First-principles data

We ran PBEsol on the band of the antisymmetric C-H stretch of CH3 bonded to Si (6 modes per cell) at the reacting site after the step O-H* + SiMe3(NMe2) → O-SiMe3* + HNMe2 on α-quartz SiO2(0001) with 9.7 geminal silanols per nm² (1.4 nm² cell) (remark: not checked against measurements; the product may have lower forms; rough, from few k-points) and found that its sum of the two in-plane components of the infrared intensity per cell is 14 km/mol.

When the band of the wag of SiH2 bonded to C and Si (mixed with the rock of CH3 bonded to Si; Si-C stretch of CH3 bonded to Si; one mode per cell) at the reacting site after the step SiH3CH3(g) → SiH2CH3* + H* (at an adatom and the nearest rest atom (bare Si and bare Si)) on 2×2 adatom structure of clean Si(111) (cell area 1.5 nm²) is calculated with rev-vdW-DF2 (remark: not checked against measurements; the product may have lower forms), the absolute IR intensity A per cell (E-field perpendicular to the surface) is 4.6 km/mol.

We ran PBEsol on the band of the bend of OH bonded to Hf and Zr (mixed with the Hf-O stretch of OH bonded to Hf and Zr; the lower in wavenumber of 2 such; one mode per cell) at the reacting site after the step O-H* + HfCl4 → O-HfCl3* + HCl on hydroxylated (-111) surface of monoclinic ZrO₂ with 4.5 bridging OH groups per nm² (cell area 1.3 nm²) (remark: not checked against measurements; the product may have lower forms) and found that its absolute IR intensity A per cell (E-field perpendicular to the surface) is 28 km/mol.

We ran r²SCAN+rVV10 on the band of the bend of OH bonded to two Hf (the higher in wavenumber of 2 such; one mode per cell) at the reacting site before the step O-H* + InMe3 → O-InMe2* + CH4 on hydroxylated monoclinic HfO₂(-111) slab carrying 2.3 bridging and 2.3 terminal OH groups per square nanometer (cell area 1.3 nm²) (remark: not checked against measurements) and found that its absolute IR intensity A per cell (E-field perpendicular to the surface) is 0.4 km/mol.

We ran r²SCAN+rVV10 on the band of the symmetric Mo-N stretch of N bonded to two C and two Mo (mixed with the motion of the slab's own bonds; one mode per cell) at the reacting site before the step NMe2* → MeN=CH2* + H* (earlier: NMe2 is adsorbed alone) on adsorbate-free Mo(110) (cell area 1.1 nm²) (remark: not checked against measurements) and found that its absolute IR intensity A per cell (E-field perpendicular to the surface) is 2.0 km/mol.

We ran PBEsol on the band of the skeletal bend at Al bonded to C and three O (mixed with the Ga-O stretch of O bonded to Al, Ga and Zn; the higher in wavenumber of 2 such; one mode per cell) at the reacting site before the step O-AlMe(OiPr)* + H2O → O-Al(OH)(OiPr)* + CH4 (earlier: AlMe2(OiPr) monomer binds at O-H and loses Me as CH4) on amorphous InGaZnO4 with 6.9 OH per nm² (1.2 nm² cell) (remark: not checked against measurements; one small patch, and a learned potential made the glass; less sure, as it couples to atoms that were held; rough, from few k-points) and found that its sum of the two in-plane components of the infrared intensity per cell is 43 km/mol.

When the band of the wag of NH2 bonded to Si (mixed with the bend of NH bonded to two Si; one mode per cell) at the reacting site after the step Ru(chd)(CO)3 → Ru(chd)(CO)2* + CO (chd = 1,3-cyclohexadiene) on β-Si₃N₄(0001) covered with NH₂ (6.0 nm⁻²) and NH (6.0 nm⁻²) (cell area 1.5 nm²) is calculated with r²SCAN+rVV10 (remark: not checked against measurements; the product may have lower forms; less sure, as it couples to atoms that were held), the absolute IR intensity A per cell (E-field perpendicular to the surface) is 4.3 km/mol.

We ran r²SCAN+rVV10 on the band of the C-H stretch of CH3 bonded to N (the 2nd highest in wavenumber of 3 such; one mode per cell) at the reacting site after the step Ti(NMe2)4 → Ti(NMe2)3* + NMe2* on Ru(0001), with a quarter layer of O in hcp hollows (2×2) (1.0 nm² cell) (remark: not checked against measurements; the product may have lower forms) and found that its absolute IR intensity A per cell (E-field perpendicular to the surface) is 2.2 km/mol.

We ran PBEsol on the band of the skeletal bend at Ti bonded to three Ir and three N (one mode per cell) at the reacting site after the step Ti(NMe2)4 → Ti(NMe2)3* + NMe2* on bare Ir(111) (1.0 nm² cell) (remark: not checked against measurements; the product may have lower forms) and found that its absolute IR intensity A per cell (E-field perpendicular to the surface) is 0.0 km/mol.

We ran rev-vdW-DF2 on the band of the torsion of OH bonded to Ga (mixed with the Ga-O stretch of OH2 bonded to Ga; the 3rd highest in wavenumber of 4 such; one mode per cell) on GaN(0001), with OH on three in four of the top Ga atoms and H2O on the rest (1.0 nm² cell) (remark: not checked against measurements; the slab has an unscreened polarization field) and found that its absolute IR intensity A per cell (E-field perpendicular to the surface) is 0.7 km/mol.

We ran PBEsol on the band of the C-H stretch of CH3 bonded to N (the higher in wavenumber of 2 such; 2 modes per cell) at the reacting site after the step SiMe2(NMe2)2 → SiMe2(NMe2)* + NMe2* on bare α-Al2O3(0001) (1.4 nm² cell) (remark: not checked against measurements; other bonds also changed, which the equation doesn't show; the product may have lower forms; rough, from few k-points) and found that its sum of the two in-plane components of the infrared intensity per cell is 28 km/mol.